When triclinic NaAlB2O5 (P1) is calculated with r2SCAN+rVV10, the volumetric mass density is 2.63 g/cm³, the formation energy ΔEcp relative to the most competing phases is 66 meV/atom and the cohesive energy of the solid is 6.25 eV atom⁻¹. We ran rev-vdW-DF2 on 2H-lead diiodide and found that its volumetric mass density is 6.01 g/cm³ and its formation energy ΔEcp relative to the most competing phases is -634 meV/atom. Experiment gives it a density of 6.16 g/cm³ (specific gravity). We ran r²SCAN on orthorhombic NH4GaBr4 (Pnma) and found that its volumetric mass density is 2.97 g/cm³ and its cohesive energy of the solid is 2.99 eV atom⁻¹. We ran r2SCAN+rVV10 on tetragonal BaZrN2 (P4/nmm) and found that its volumetric mass density is 5.89 g/cm³, its formation energy ΔEcp relative to the most competing phases is -135 meV/atom and its cohesive energy of the solid is 6.05 eV atom⁻¹. When calcite lutetium orthoborate (R-3c) is calculated with r²SCAN, the volumetric mass density is 6.89 g/cm³, the formation energy ΔEcp relative to the most competing phases is 13 meV/atom and the cohesive energy of the solid is 7.13 eV atom⁻¹. In the lab, LuBO3 (phase not stated) shows a density of 6.9 g/cm³. We ran r²SCAN on LiIn2 (Cmcm) and found that its volumetric mass density is 5.79 g/cm³, its cohesive energy of the solid is 2.33 eV atom⁻¹ and its DOS(EF) is 0.28 per eV per atom. When tetragonal stannous tungstate (I41/a) is calculated with r²SCAN, the volumetric mass density is 7.05 g/cm³ and the cohesive energy of the solid is 5.71 eV atom⁻¹. We ran r2SCAN+U on trigonal MnPtI6 (P312) and found that its volumetric mass density is 5.31 g/cm³. We ran r2SCAN+rVV10 on hexagonal thallium(I) orthophosphate (P63) and found that its volumetric mass density is 7.90 g/cm³, its formation energy ΔEcp relative to the most competing phases is -184 meV/atom and its cohesive energy of the solid is 4.45 eV atom⁻¹. We ran r²SCAN on epsilon1-Cu3Ge (Pmmn) and found that its volumetric mass density is 8.84 g/cm³, its formation energy ΔEcp relative to the most competing phases is 15 meV/atom, its cohesive energy of the solid is 3.88 eV atom⁻¹ and its DOS(EF) is 0.26 per eV per atom. When tetragonal LaY2Si2 (I4/mmm) is calculated with r²SCAN, the volumetric mass density is 4.51 g/cm³ and the DOS(EF) is 0.83 per eV per atom. We ran r²SCAN on rhombohedral magnesium orthotellurate (R3) and found that its volumetric mass density is 4.65 g/cm³, its formation energy ΔEcp relative to the most competing phases is 10 meV/atom and its cohesive energy of the solid is 4.77 eV atom⁻¹. In experiments on Mg3TeO6 (rhombohedral Mg3TeO6 type, R-3), the density is 4.47 g/cm³ (X-ray density). When RbVMoO6 (P1) is calculated with r²SCAN, the volumetric mass density is 4.13 g/cm³, the formation energy ΔEcp relative to the most competing phases is 18 meV/atom and the cohesive energy of the solid is 5.46 eV atom⁻¹. We ran r²SCAN on trigonal BaSi2B2O8 (P-3) and found that its volumetric mass density is 3.61 g/cm³, its formation energy ΔEcp relative to the most competing phases is 11 meV/atom and its cohesive energy of the solid is 6.56 eV atom⁻¹. We ran r²SCAN on Mo3Zn (Pm-3n) and found that its volumetric mass density is 9.79 g/cm³, its cohesive energy of the solid is 4.56 eV atom⁻¹ and its DOS(EF) is 0.62 per eV per atom. When CrIrSe4 (P2/m) is calculated with r²SCAN, the volumetric mass density is 7.97 g/cm³, the formation energy ΔEcp relative to the most competing phases is 87 meV/atom, the cohesive energy of the solid is 3.93 eV atom⁻¹ and the DOS(EF) is 0.53 per eV per atom. We ran r²SCAN on trigonal K2Li3Sb (P-3m1) and found that its volumetric mass density is 1.63 g/cm³, its formation energy ΔEcp relative to the most competing phases is 57 meV/atom, its cohesive energy of the solid is 1.93 eV atom⁻¹ and its DOS(EF) is 0.30 per eV per atom. We ran r²SCAN on monoclinic ordered AuIn0.5Ga0.5S2 (P2/m) and found that its volumetric mass density is 6.64 g/cm³ and its formation energy ΔEcp relative to the most competing phases is 44 meV/atom. We ran r2SCAN+rVV10 on monoclinic Ga2OSe2 (Cm) and found that its volumetric mass density is 4.73 g/cm³, its formation energy ΔEcp relative to the most competing phases is 118 meV/atom and its cohesive energy of the solid is 3.92 eV atom⁻¹. We ran r2SCAN+rVV10 on monoclinic CuTh2Te6 (Pm) and found that its volumetric mass density is 7.50 g/cm³, its formation energy ΔEcp relative to the most competing phases is 35 meV/atom, its cohesive energy of the solid is 4.53 eV atom⁻¹ and its DOS(EF) is 0.10 per eV per atom. When orthorhombic Ba4Ti3O10 (Fmm2) is calculated with r²SCAN, the volumetric mass density is 5.95 g/cm³, the formation energy ΔEcp relative to the most competing phases is 3 meV/atom and the cohesive energy of the solid is 6.33 eV atom⁻¹. We ran r²SCAN on cubic LiTb3GeTe3 (Pm-3m) and found that its volumetric mass density is 6.93 g/cm³ and its DOS(EF) is 0.042 per eV per atom. When tetragonal caesium tetrafluoroaluminate (I41/a) is calculated with r²SCAN, the volumetric mass density is 3.29 g/cm³, the formation energy ΔEcp relative to the most competing phases is 75 meV/atom and the cohesive energy of the solid is 4.88 eV atom⁻¹. When rhombohedral KCrSe2 (R-3m) is calculated with r²SCAN, the volumetric mass density is 4.39 g/cm³, the formation energy ΔEcp relative to the most competing phases is -57 meV/atom and the cohesive energy of the solid is 3.48 eV atom⁻¹. When rhombohedral Mg2AsI (R-3m) is calculated with r2SCAN+rVV10, the volumetric mass density is 3.97 g/cm³, the formation energy ΔEcp relative to the most competing phases is 19 meV/atom and the cohesive energy of the solid is 2.96 eV atom⁻¹. When tetragonal RaGaBO4 (I-4) is calculated with r²SCAN, the volumetric mass density is 5.98 g/cm³ and the cohesive energy of the solid is 5.68 eV atom⁻¹. When monoclinic Pb2(CO3)F2 (Cm) is calculated with r2SCAN+rVV10, the volumetric mass density is 6.95 g/cm³, the formation energy ΔEcp relative to the most competing phases is 65 meV/atom and the cohesive energy of the solid is 4.90 eV atom⁻¹. We ran r²SCAN on tetragonal TiAl3C (P4/mmm) and found that its volumetric mass density is 3.33 g/cm³, its formation energy ΔEcp relative to the most competing phases is 217 meV/atom, its cohesive energy of the solid is 4.83 eV atom⁻¹ and its DOS(EF) is 0.36 per eV per atom. When Na2Te (Fm-3m) is calculated with r²SCAN, the volumetric mass density is 2.99 g/cm³, the formation energy ΔEcp relative to the most competing phases is -217 meV/atom and the cohesive energy of the solid is 2.60 eV atom⁻¹. Experiment gives it a density of 2.9 g/cm³ and a cohesive energy of 2.52 eV per atom (heats of formation). We ran r²SCAN on orthorhombic ordered Rb0.5Na0.5NbO3 (Amm2) and found that its volumetric mass density is 4.93 g/cm³, its formation energy ΔEcp relative to the most competing phases is 30 meV/atom and its cohesive energy of the solid is 5.88 eV atom⁻¹. When K3PdH3 (P4/mmm) is calculated with r2SCAN+rVV10, the volumetric mass density is 2.59 g/cm³, the formation energy ΔEcp relative to the most competing phases is 3 meV/atom and the cohesive energy of the solid is 2.33 eV atom⁻¹. We ran r²SCAN on tetragonal CsMnTe2 (I-4m2) and found that its volumetric mass density is 4.84 g/cm³, its formation energy ΔEcp relative to the most competing phases is 155 meV/atom, its cohesive energy of the solid is 2.88 eV atom⁻¹ and its DOS(EF) is 0.40 per eV per atom.